First-principles data

Q: What does PBEsol give for diffusion of the interstitial F along the Σ5 (310)[001] symmetric tilt grain boundary in fluorite NiSi2 (remark: not checked against measurements)?
A: The segregation energy relative to the same defect in bulk NiSi₂ (negative = favourable) is -2.07 eV.

Task: estimate the PBEsol result for diffusion of the interstitial N along the coincidence interface of Si-terminated NiSi2(111) with N-terminated TiN(111) (7:12 surface unit cells, twist angle 10.9°, in-plane strain in TiN of -2.8% and -2.8%) (remark: the same calculation in r2SCAN missed its lab check; an idealized interface).
Answer: segregation energy relative to the same defect in bulk NiSi₂ (negative = favourable) -1.92 eV